Simulation summary

## dibasic lead sulfate (Pb$_3$O$_2$(SO$_4$)) (P2$_1$/m), gap: HSE06, wavelength: 193, period: 100, width: 30, height: 150
r²SCAN with the gap of HSE06, with independent particles results
thin-film refractive index (n) at λ = 193 nm: 2.30
Im(ñ) of the film at 193 nm: 0.96

## trigonal Tc$_7$OsN$_4$ (P-3m1)
r2SCAN results
1/α at 30.4 nm (TDDFT): 20.6 nm
1/α at 58.4 nm (TDDFT): 4.2 nm
TD-DFT reflectivity R at λ = 30.4 nm: 0.48 %
TD-DFT reflectivity R at λ = 58.4 nm: 32.5 %

## Ge2SeS (R-3m)
HSE06 results
ΔH$_f$: -0.13 eV atom⁻¹

## tetragonal Bi$_2$RhNbHf$_4$ (I4/mcm)
r²SCAN+rVV10 results
ΔH$_f$: -0.36 eV atom⁻¹

## trigonal Hf$_2$ScN$_3$ (P-3m1), (10-13) facet
r2SCAN results
E$_{vac}$ − E$_F$: 2.68 eV

## CsBaP (P63/mmc)
r²SCAN+rVV10 results
calculated energy gap: 1.13 eV

## marcasite-type ruthenium ditelluride, temperature: 600, bands: hse06, doping: 21
Boltzmann transport with scattering in proportion to the density of states (r²SCAN's bands fitted to HSE06's, with spin-orbit coupling) results
n-type Seebeck coefficient S (n = 10²¹ cm⁻³, T = 600 K, τ⁻¹ ∝ DOS): -70 uV/K
S (p-type, 10²¹ cm⁻³, 600 K, 1/τ ∝ DOS): -13 uV/K

## tetragonal SnZr$_2$ (I4/mcm)
r2SCAN results
net magnetic moment μ: 0.00 μ_B/atom